DFT results

formula  symmetry  case  method  remark  result
vulcanite CuTe  Pmmn  (001) surface  the study of adsorption in HSE06+D4 (starting from r²SCAN+rVV10's structures)  -  HSE06+D4 adsorption energy of hydrogen 0.66 eV; ΔE_ads(CH3) at the HSE06-D4 level 1.54 eV; difference in adsorption energies (H minus CH3) at the HSE06-D4 level -0.88 eV
Sn(SCN)2  P-1, no. 2  (100) facet  the study of adsorption in HSE06+D4 (starting from r²SCAN+rVV10's structures)  -  HSE06+D4 adsorption energy of hydrogen 1.11 eV
Cr8O21  P-1  (012) surface  the study of adsorption in HSE06+D4 (starting from r²SCAN's structures)  -  HSE06+D4 adsorption energy of hydrogen -1.22 eV
Mg2ZnO3  Cmc21, no. 36  (110) facet  the study of adsorption in HSE06+D4 (starting from r²SCAN's structures)  at this coverage  HSE06+D4 adsorption energy of hydrogen 0.781 eV
ZrTi2Ge  Cmcm, no. 63  (001) facet  the study of adsorption in HSE06+D4 (starting from r²SCAN's structures)  -  HSE06+D4 adsorption energy of hydrogen -1.46 eV
Hf2RuOs  Fm-3m, no. 225  (110) facet  the study of adsorption in HSE06+D4 (starting from r²SCAN's structures)  -  HSE06+D4 adsorption energy of hydrogen -1.43 eV
Ni14ZnSi  I4/mmm  (111) surface  the study of adsorption in HSE06+D4 (starting from r²SCAN's structures)  -  HSE06+D4 adsorption energy of hydrogen -0.84 eV; HSE06+D4 adsorption energy of sulfur -2.096 eV; E_ads(H) − E_ads(S) (HSE06+D4) 1.25 eV
anti-Ruddlesden–Popper Ca4Bi2O  -  (001) facet  the study of adsorption in HSE06+D4 (starting from r²SCAN+rVV10's structures)  at this coverage  HSE06+D4 adsorption energy of hydrogen 1.29 eV
La2Ni4CuGe3  P-4m2  (112) surface  the study of adsorption in HSE06+D4 (starting from r²SCAN's structures)  -  HSE06+D4 adsorption energy of hydrogen -0.76 eV; ΔE_ads(CO) at the HSE06-D4 level -1.80 eV; difference in adsorption energies (H minus CO) at the HSE06-D4 level 1.04 eV
Cu2ZnGeSe2S2  Pmn21  (010) surface  the study of adsorption in HSE06+D4 (starting from r²SCAN's structures)  -  HSE06+D4 adsorption energy of hydrogen 1.11 eV
Ba2InTaO6  Fm-3m  (110) surface  the study of adsorption in HSE06+D4 (starting from r²SCAN's structures)  -  HSE06+D4 adsorption energy of hydrogen -1.221 eV
Mo5As4  I4/m, no. 87  (110) facet  the study of adsorption in HSE06+D4 (starting from r²SCAN's structures)  -  HSE06+D4 adsorption energy of hydrogen -0.19 eV
KPd2Sn  R-3m, no. 166  (0001) facet  the study of adsorption in HSE06+D4 (starting from r²SCAN's structures)  -  HSE06+D4 adsorption energy of hydrogen -0.01 eV; ΔE_ads(CO) at the HSE06-D4 level -1.00 eV; difference in adsorption energies (H minus CO) at the HSE06-D4 level 0.99 eV
HfSb  Cmcm, no. 63  (001) facet  the study of adsorption in HSE06+D4 (starting from r²SCAN's structures)  -  HSE06+D4 adsorption energy of hydrogen -0.941 eV
HfTi4N4  C2/m, no. 12  (31-2) facet  the study of adsorption in HSE06+D4 (starting from r²SCAN's structures)  -  HSE06+D4 adsorption energy of hydrogen -0.86 eV; ΔE_ads(OH) at the HSE06-D4 level -1.626 eV; difference in adsorption energies (H minus OH) at the HSE06-D4 level 0.76 eV
HfZr2O  Pnna, no. 52  (210) facet  the study of adsorption in HSE06+D4 (starting from r²SCAN's structures)  -  HSE06+D4 adsorption energy of hydrogen -1.44 eV
AgAlTe2  I-42d  (110) surface  the study of adsorption in HSE06+D4 (starting from r²SCAN's structures)  -  HSE06+D4 adsorption energy of hydrogen 0.74 eV
Ga2GeTe  I-42d, no. 122  (110) facet  the study of adsorption in HSE06+D4 (starting from r²SCAN's structures)  -  HSE06+D4 adsorption energy of hydrogen 0.12 eV
Pd2Cu5  C2/c, no. 15  (201) facet  the study of adsorption in HSE06+D4 (starting from r²SCAN's structures)  -  HSE06+D4 adsorption energy of hydrogen -0.38 eV; ΔE_ads(CO) at the HSE06-D4 level -1.44 eV; difference in adsorption energies (H minus CO) at the HSE06-D4 level 1.06 eV
orthorhombic Mo2C  -  (111) facet  the study of adsorption in HSE06+D4 (starting from r²SCAN's structures)  -  HSE06+D4 adsorption energy of hydrogen -1.15 eV; HSE06+D4 adsorption energy of chlorine -2.66 eV; E_ads(H) − E_ads(Cl) (HSE06+D4) 1.51 eV
HfTiCu  P4/nmm, no. 129  (001) facet  the study of adsorption in HSE06+D4 (starting from r²SCAN's structures)  -  HSE06+D4 adsorption energy of hydrogen -1.05 eV; HSE06+D4 adsorption energy of nitrogen -4.25 eV; E_ads(H) − E_ads(N) (HSE06+D4) 3.21 eV
stannite-type Cu2HgGeTe4  -  (102) facet, slab: large  the study of adsorption in HSE06+D4 (starting from r²SCAN's structures)  at this coverage  HSE06+D4 adsorption energy of hydrogen -0.15 eV
Ag4HgGe2S7  Cc  (010) surface  the study of adsorption in HSE06+D4 (starting from r²SCAN+rVV10's structures)  -  HSE06+D4 adsorption energy of hydrogen -0.64 eV
HfW2N  P4/nmm  (001) surface  the study of adsorption in HSE06+D4 (starting from r²SCAN's structures)  -  HSE06+D4 adsorption energy of hydrogen 0.373 eV